According to ωB97X-D3(BJ), the homogeneous gas-phase silylation step ReCl5 + SiHCl3 → Re(SiCl3)Cl4 + HCl (remark: an atom bridges the metal and another atom in the product) has a new Re–Si bond length in the first product of 2.43 angstrom, a MBO of the newly formed Re–Si bond in product 1 of 0.90 and a net atomic charge of Re in the first product by Hirshfeld partitioning of 0.31 e.